Simulation summary

| crystal | case | theory | Δz of Al from the topmost clean-surface atoms (positive outward) [Å] | shift of Al from its lattice site [Å] | nearest Al–Ni separation [Å] | nearest Al–Si separation [Å] | partial charge on Al from Bader analysis [e] | largest host-lattice atomic displacement u_max [Å] |
|---|---|---|---|---|---|---|---|---|
| single Al-for-Si substitution 5.0 Å under the mixed Ni–Si termination of NiSi(010) | axes b < a < c | rev-vdW-DF2 | -4.95 | 0.06 | 2.37 | 2.69 | 1.77 | 0.13 |